Al3Sc intermetallic [Pm-3m], Al-site Cd (Cd_Al) / optB86b-vdW on r2SCAN geometries (remark: not checked against measurements) / solution energy of Cd relative to bulk Cd and bulk Al: 0.40 eV
gallium zinc oxide (amorphous, 5 Ga per 1 Zn), O atom (neighbours Ga at 1.81 Å (which has 4 O), Ga at 1.90 Å (3 O), Zn at 1.96 Å (4 O); 3.1 Å from the defect) at an O vacancy (charge 0; the missing O was bonded to 3 Ga; nearest metals Ga at 1.5 Å, Ga at 1.5 Å, Ga at 2.4 Å, Ga at 2.9 Å and Ga at 3.3 Å) / r²SCAN (remark: not checked against measurements; a learned potential made the glass; with the core hole its sign may differ) / initial-state O 1s core-level binding energy shift relative to the O average in the defect-free film: -0.29 eV / initial-state ΔBE(O 1s) vs. the same atom without the defect: -0.40 eV
reaction Al(EtCp)Cl* → AlCl* + (EtCp)* on Al/Ir-terminated IrAl(110) / harmonic transition-state theory on RPBE//rev-vdW-DF2 (remark: an adsorbate's ring lies on the surface, and has nearly left its metal) / base-10 logarithm of the forward reaction rate constant in s⁻¹ at 200 °C: 10.8 / base-10 logarithm of the forward reaction rate constant in s⁻¹ at 300 °C: 11.2 / base-10 logarithm of the forward reaction rate constant in s⁻¹ at 400 °C: 11.5
near-interface V_O–N complex for HfO2/SiO2 on Si(001), 0.1 Å into amorphous SiO2 from interface 1, the upper Si(001) face against SiO2 / r²SCAN (remark: one site in one model; the same calculation in HSE06 missed its lab check) / 0/-1 CTL with respect to the VBM of Si: 0.23 eV